DFT results

At the r²SCAN+U level, VCaO3 (space group P21/c) shows a magnetic moment per atom of 0.20 μB per atom. According to r²SCAN+rVV10, Y2CaSr6O9 (space group P-31m) has a magnetic moment per atom of 0.00 μB per atom.